SrLaTaO5 (space group Cmc21) by r²SCAN+rVV10 -> density 7.40 g/cm³, energy above competing phases 60 meV/atom, cohesive energy 7.05 eV/atom
SrH2 (space group Fm-3m) by DFT (r2SCAN) -> energy of formation -0.6 eV/atom; vs expt.: SrH2 (α, PbCl2 type, Pnma): formation enthalpy -177 kJ/mol, or -0.611 eV/atom (298 K)